Computed values

| formula | space group | system | theory | remark | result |
|---|---|---|---|---|---|
| rutile MgF2 | P42/mnm | interstitial Fe | r2SCAN meta-GGA | - | nearest-neighbor Fe-F distance (charge state +3) 1.88 Å; nearest-neighbor Fe-F distance (charge state +2) 1.87 Å |
| polar orthorhombic (Pca21) Hf0.5Zr0.5O2 | - | (101) film at +1% biaxial strain, one quasi-random Hf16Zr16O64 cell, uniform polarization reversal with the polar and spacer layers swapping roles | DFT (PBEsol) | the same calculation in r2SCAN+rVV10 missed its lab check; another path to the same state is lower; real films switch at far lower fields | forward-switching intrinsic E_c, from the steepest gradient of the energy–polarization path 16.4 MV/cm; intrinsic coercive field from the maximum slope of the switching path, backward 15.9 MV/cm |
| pre-reaction complex of the gas-phase protolysis Ta(CH3)3Cl2 + N2H4 → Ta(NH2NH)(CH3)2Cl2 + CH4 | - | calculated as a singlet | PW6B95-D3(BJ)//ωB97X-D3(BJ) | not checked against measurements | enthalpy minus the summed enthalpies of the isolated reactants, all at 298 K -58.7 kJ mol⁻¹ |
| alpha-quartz SiO2 | P3221 | Ge on Si's site next to Sn on Si's site, charge -1, spin 1/2, about C1 symmetry, nucleus: O with 1 Si at 1.59 Å and 1 Sn at 2.02 Å, 2.02 Å from the atom with the most spin | DD-PBE0 on HSE06 geometries | a lower, rearranged state exists | ¹⁷O isotropic hyperfine coupling constant -124 MHz; uniaxial hyperfine constant b of the oxygen-17 nucleus (A∥ = a + 2b) -25.0 MHz; local spin population from Voronoi analysis 0.155 electrons |
| a 3-atom Ti cluster on bare AlN(10-10) | - | lowest form found, unreacted with the surface | rev-vdW-DF2 | the same calculation in r2SCAN+rVV10 missed its lab check; the intact adatom is only metastable; its magnetic state differs between methods; the flat form isn't level | binding energy per atom relative to isolated adatoms (positive = bound) 0.43 eV |
| bare amorphous Al2O3 | - | etch step *OH + *OH → *O + H2O(g) (H2O forming from OH and a neighbouring OH; once the site has reacted with 2 HCl), at a site with one O that starts bonded to H at 0.97, Al at 1.85, Al at 1.88 and Al at 2.40 Å, whose 0.97 Å bond breaks, 1.11 nm² cell | transition-state theory on rev-vdW-DF2//r²SCAN+rVV10 | not checked against measurements; one patch of a glass that a learned potential made; the initial surface may have a lower form; the products lie above the transition state | common logarithm of the barrier-crossing rate coefficient in s⁻¹ at 25 °C -10.9; common logarithm of the barrier-crossing rate coefficient in s⁻¹ at 250 °C -0.5; common logarithm of the barrier-crossing rate coefficient in s⁻¹ at 600 °C 5.0 |
| aqueous-phase reaction of HF2⁻ with SiF3-SiH2OH (Si cluster model) that breaks the Si-Si bond | - | 3 additional explicit water molecules, 1 M etchant, associative mechanism | DLPNO-CCSD(T)/CBS//B3LYP-D4 plus ωB97M-V/SMD solvation | this method missed its lab check | Gibbs free energy of activation ΔG‡ at 25 °C for the greatest climb from the reactants or any previously reached minimum 53.5 kJ mol⁻¹; lg(k/s⁻¹) per bond from Eyring theory at 25 °C and c(etchant) = 1 mol/L 3.4 |
| O vacancy with added N near the SiO2/Si(001) interface (model 3) | - | at a depth of 0.3 Å in the Si from interface 1 | TASK | one site in one model; a metastable level in HSE06; includes a wider rearrangement of the stack; its depth differs with its charge; the same calculation in HSE06 missed its lab check | E(+1/0) − E_V, with E_V of Si 0.27 eV |
| tetragonal SrTiO3 | I4/mcm | Pt atom occupying a Ti lattice site (PtTi), charge 0, atom: Sr with 12 O at 2.65 to 2.88 Å and 1 Pt at 3.38 Å, 3.4 Å from the defect | r2SCAN meta-GGA | - | ground-state partial charge on strontium from Bader analysis 1.63 e; defect-induced change in the Bader charge on strontium 0.00 e |
| GeSe in non-crystalline form | - | reaction Ge-Ge + HCl → Ge-Cl + H-Ge of one molecule with one Ge-Ge bond, at one 2.52 Å bond picked as typical, with the attacked Ge bonded to 4 Ge, and the leaving Ge to 2 Se and 2 Ge at angles of 85°, 114° and 120° to the bond, with the molecule beside it, before it reacts | r²SCAN+rVV10 | a learned potential made the glass | internuclear distance r(Ge–Ge), attacked atom to leaving atom 2.56 Å; interatomic distance from the attacked Ge center to the Cl of the reacting molecule 3.79 Å; Cl(molecule)–H(transferred) distance 1.34 Å; distance of the transferred hydrogen atom from the leaving germanium atom 3.73 Å |
| GaN | P63mc | recoiling Ga atom, wurtzite structure, bonded to 4 N, 192-atom cell at 0 K, kicked about 3° off [000-1], 69° from pointing at a bonded neighbour, on a line that passes 0.2 Å from the N atom 3.2 Å ahead, one trajectory after a recoil of 51.4 eV | RPBE on r²SCAN geometries | not checked against measurements | excess energy of the relaxed damaged cell over the undamaged cell 6.00 eV |
| the gas-phase ligand exchange NbH2F3 + SiH4 → NbH3F2 + SiH3F | - | - | ωB97X-D3(BJ) | - | distance between the newly bonded Nb and H atoms in the first product 1.71 Å; Mayer bond index for the Nb-H bond formed in the first product 0.95; charge on Nb in the first product from Hirshfeld population analysis 0.81 e; Si-F bond length in the second product (bond formed by the reaction) 1.61 Å; MBO of the newly formed Si–F bond in product 2 1.06; Hirshfeld atomic charge of Si in the second reaction product 0.43 e |
| Cl substituting for Ni at the coincidence interface of Si-terminated NiSi2(111) with O-terminated α-quartz SiO2(0001) | - | one impurity atom per 0.88 nm², near-coincidence match of 7:4 surface cells, in-plane rotation 19.1°, misfit accommodated by straining SiO2 2.4% and 2.4% | RPBE | the same calculation in r2SCAN missed its lab check; an idealized interface, with no sites tried inside the SiO2; the partner has distorted; a lower, rearranged form isn't counted; the conductor would break within itself first; the bare oxygen-rich face may have a lower form | Δ(2γ_int) per solute atom in the Rice-Wang model, solute on the NiSi2 fracture surface (negative = embrittling) -1.42 eV |
| the reaction SiH3CH3* → CH3* + SiH3* on Ni/Si-terminated NiSi(111) precovered with 1.9 (EtCp) per nm² | - | 1.54 nm² cell | harmonic transition-state theory on r²SCAN+rVV10//rev-vdW-DF2 | the same calculation in rev-vdW-DF2 missed its lab check on clean surfaces' barriers; only an estimate, as no saddle converged | log10 of the forward rate constant in s⁻¹ at 200 °C 2.9; log10 of the forward rate constant in s⁻¹ at 300 °C 4.4; log10 of the forward rate constant in s⁻¹ at 400 °C 5.4; log10(k_rev/s⁻¹) at 300 °C, per site at unit coverages -6.6; log10 of the probability of reaction per impinging gas molecule at 300 °C, provided the layer does not block it -7.8 |
| amorphous In-Zn oxide (In:Zn = 5:1) | - | O atom (bonded to 4 In; 3.00 Å from the defect) at an O vacancy (charge 0; the missing O was bonded to 2 In and 1 Zn; nearest metals In at 1.2 Å, In at 2.1 Å, Zn at 2.2 Å, Zn at 3.1 Å and In at 3.4 Å) | r2SCAN meta-GGA | not checked against measurements; a learned potential made the glass; with the core hole its sign may differ | ΔE_B(O 1s, initial state) with respect to the pristine-film O average 0.14 eV; initial-state O 1s core-level binding energy shift relative to the same atom in the defect-free structure 0.13 eV |
| P-4m2 InAlP2 with 3.4×10²⁰ Si atoms/cm³ occupying 3.12% of the Al positions | - | atomically ordered alloy, neutral dopants on a regular lattice, r2SCAN cell of the dopant-free crystal, SOC off | LAK on r²SCAN geometries | not checked against measurements | band velocity relative to the undoped band's (corrected for the array's band folding, conduction band, at the level that 0.5 electrons per dopant would reach) 0.94; spectral weight kept by the unfolded band (conduction band, at the level that 0.5 electrons per dopant would reach) 88 %; share of the band on Si (conduction band, at the level that 0.5 electrons per dopant would reach) 5.4 %; share of the band on the replaced atom before doping (conduction band, at the level that 0.5 electrons per dopant would reach) 0.6 % |
| aqueous-phase conversion of [TiO(OH)4]²⁻ to [TiO(C2H3NO2)(OH)2]²⁻ with uptake of one C2H5NO2 and release of 2 H2O | - | ligand, in any protonation state: acetohydroxamate | r²SCAN-D4/SMD//B3LYP-D4 with 12 explicit outer waters | not checked against measurements, and ωB97M-V/SMD's mean absolute error on binding constants is 2.5 log units | logarithm of the equilibrium constant (log_10 K) at 25 °C 7.3 |
| otherwise H-covered 4H-SiC(000-1) with bilayer steps | - | reaction BH2* → BH* + H* (decomposition of an adsorbed fragment; the group's H moves to a surface Si atom that is two bonds from its site) at two neighbouring atoms of a step's edge (Si-BH2 and bare Si), 2.62 nm² cell | r²SCAN+rVV10 | this method missed its lab check on barriers; a higher saddle may lie on the way | E_act 0.66 eV; reverse barrier 0.19 eV |
| bare Ru(0001) | - | one impact of a neutral 25 eV O atom, incident along the normal, aimed at a point 0.1 Å from the highest Ru atom, on a line that passes 0.10 Å from Ru at the top and 1.48 Å from Ru 2.0 Å below the top, slab at 0 K, depths below the host's highest atom, negative above it | r²SCAN molecular dynamics | the pseudopotentials make the closest collision's repulsion too high; one trajectory, not a mean | projectile depth at 22.3 fs -2.25 Å |
| Ga2SeTe bilayer of GaSe-type layers in AbbA BccB stacking, the lower layer Se-Ga-Ga-Te and the upper Te-Ga-Ga-Se from the bottom | - | stacking sequence read from the bottom up, capital letters denote anions | r²SCAN+rVV10 | not checked against measurements | highest valence-band energy minus the top-side vacuum energy, at 0.19 of the way from the Γ point to the K point -5.655 eV; contribution of layer 1 from the bottom to the valence band maximum 48 %; contribution of layer 2 from the bottom to the valence band maximum 52 %; conduction band minimum at Γ relative to the top vacuum level -4.136 eV; contribution of layer 1 from the bottom to the conduction band minimum 53 %; contribution of layer 2 from the bottom to the conduction band minimum 47 % |
| a free-standing (111) film of 10 cation layers cut from polar orthorhombic (Pca21) Hf0.5Zr0.5O2 | - | polar axis c, Hf and Zr in alternate planes, with 1 × (F⁻ added on the positive face and O replaced by F on the negative face) per 45 Å² cell | LDA on r²SCAN+rVV10 geometries | not checked against measurements | E_surf (mean of both faces, relative to the crystal and free HF and H2O at 0 K) 1.00 J m-2; total energy referenced to the monoclinic (P21/c) bulk crystal and isolated HF and H2O at T = 0 K 184.9 meV per cation; bulk energy difference ΔE, parent phase minus monoclinic (P21/c) phase 43.3 meV per cation; ΔE_rxn per surface charge pair for bare slab + HF → modified slab + H2O -4.218 eV; ΔE_vac (P+ surface minus P− surface) 0.70 eV |
| diffusion of the interstitial B along the coincidence interface of tetragonal WSi2(110) with Ti-terminated TiN(111) | - | periodic interface cell with 4:9 surface cells, 0.2° between the lattices, TiN strain 1.2% × 0.4% | r2SCAN meta-GGA | this method missed its lab check; an idealized interface | [-111] migration barrier 2.57 eV; activation energy for in-plane migration normal to [-111] 2.57 eV; excess migration barrier over bulk for the easiest direction 0.85 eV; migration barrier in the easiest direction minus the bulk's, plus the segregation energy -1.33 eV |
| reaction Al(dmap)* → Al* + dmap* on Al-terminated θ-CuAl2(001) precovered with 2.7 dmap per nm² | - | 1.83 nm² cell, dmap: 1-dimethylamino-2-propoxide | RPBE//rev-vdW-DF2 | the layer rearranges into a higher form than its reference, and a lower one may exist; the search may have missed a lower arrangement of the layer; only an estimate, as no saddle converged; it binds differently on the clean surface; the clean surface's cell may differ in width; the clean surface's value is doubtful | transition-state destabilization relative to the clean surface, both energies referenced to the gas (positive = less stable) 2.47 eV |
| the aqueous oxidation of the Si-H bond of SiF3-H by H2O2 with HF | - | 3 further explicit waters, etchant at 1 mol/L, its parts already together, multistep oxidation | LC-ωPBE-D3(BJ)/SMD//B3LYP-D4 | this method missed its lab check | Gibbs free energy of the reactant complex relative to the separated reactants at 25 °C 27.5 kJ mol⁻¹; G_rel of the Si–O bond-forming, H-transfer transition state TS1 (25 °C, zero at separated reactants) 36.6 kJ mol⁻¹; free energy of the adduct intermediate relative to the isolated reactants at 25 °C 24.2 kJ mol⁻¹; ΔG(TS2) vs. separated reactants (H–O forming, Si–H and O–O breaking, 25 °C) 96.5 kJ mol⁻¹; Gibbs energy ΔG of the post-reactive complex relative to the reactants at infinite separation (25 °C) -480.2 kJ mol⁻¹ |